First-principles data

Task: estimate the OFR2 result for tetragonal SrCaAu2F8 (space group I422) (remark: doubtful: it includes the strain energy of another functional's geometry).
Answer: formation energy -2.35 eV atom⁻¹

Task: estimate the DFT-HSE06 result for tetragonal Ta4Ru2NiPdSn4 (space group I-4).
Answer: formation energy -0.38 eV atom⁻¹

Q: What does DFT (LDA) give for tetragonal Ca3Mo2O7 (space group I4/mmm) (remark: doubtful: it includes the strain energy of another functional's geometry)?
A: The formation energy is -2.84 eV atom⁻¹.

Q: What does DFT-PBEsol give for cubic V3PdN (space group Pm-3m)?
A: The formation energy is -0.72 eV atom⁻¹.